With GGA-PBEsol, we obtain for Al diffusion along the Σ5 (310)[001] symmetric tilt grain boundary in fcc Cu (remark: the same calculation in r2SCAN missed its lab check) a segregation energy from its most stable site in bulk Cu (negative if bound) of -0.25 eV.